Computed values

| Crystal | Symmetry | System | Method | Remark | Result |
|---|---|---|---|---|---|
| Ba2ZrTiO6 | P4/mmm | +2.4% uniaxial strain along [100], other dimensions held | LDA | - | strain energy per atom 7.327 meV/atom; uniaxial tensile stress (negative in compression) 7.493 GPa |
| Sr2TiSnO6 | P4/mmm | - | LAK | - | V/N 13 A^3/atom |
| Hf2N2S | Immm | - | GGA-PBEsol | - | energy per atom referenced to the P63/mmc structure 71.64 meV/atom |
| PtCrO2 | C2/m | - | MACE-MPA-0 (machine-learned potential) | doubtful | modulus of rigidity (Hill average) 70.40 GPa; E_VRH 189.7 GPa; Poisson's ratio ν_H in the Hill approximation 0.348; isotropic aggregate V_P 5.556 km/s; isotropic aggregate V_S 2.685 km/s; Debye temperature from elastic constants 393.9 K |